{"compound": "gaseous Se(SiMe3)Cl", "method": "PBE0-D3(BJ)", "Se-Si bond length (central atom to ligand) [Å]": 2.311, "Se-Cl bond length (central atom to ligand) [Å]": 2.178, "IAO atomic charge at the Se centre [e]": -0.04, "net atomic charge of the central selenium atom by Bader partitioning [e]": -0.32}